Task: estimate the r²SCAN+rVV10 result for magnesium- and molybdenum-codoped wurtzite GaN, with 25% and 8.33% of cation sites occupied, respectively (stress-free, single Ga₃₂Mg₁₂Mo₄N₄₈ special quasirandom structure, lowest-barrier path found without constraints for polarization reversal in 48 formula units).
Answer: volume per cation at the transition state 24.34 Å^3, c/a at the transition state 1.619 and calculated E_g (at the transition state) 0.6 eV

Q: What does r²SCAN+rVV10 give for layered hexagonal AlN co-doped with 8.33 cat% Mg and 8.33 cat% Zr, held flat (lattice-matched in plane to wurtzite (0001), biaxially strained by 0%, one SQS supercell (Al₄₀Mg₄Zr₄N₄₈))?
A: The cell volume per cation is 19.59 Å^3, the axial ratio c/a is 1.415 and the (σ_xx + σ_yy)/2 with z along the plane normal, tensile positive is -28.5 GPa.

Task: estimate the r²SCAN+rVV10 result for polar orthorhombic (Pca21) ZrO2 with Al on 3.12% of the cation sites and H on 1.56% of the anion sites (stress-free, one quasi-random Zr31AlO63H cell).
Answer: cell volume per cation 33.66 Å^3 and mean polar displacement of the anions from their fluorite sites 0.275 Å

Task: estimate the r²SCAN+rVV10 result for zinc blende AlN with Ga on 16.7% of the cation sites and Lu on 16.7% of the cation sites (stress-free, one quasi-random Al32Ga8Lu8N48 cell).
Answer: cell volume per cation 22.86 Å^3